{"compound": "NaYGe2O6", "space_group": "P4/mmm", "system": "at 16 GPa", "method": "PBEsol", "lattice constant a [Å]": 3.638, "lattice constant c [Å]": 7.376, "density [g/cm³]": 6.007, "mean distance to the nearest neighbour [Å]": 1.964, "shortest distance from Na to its first shell of neighbours [Å]": 2.573, "longest distance from Na to its first shell of neighbours [Å]": 2.728}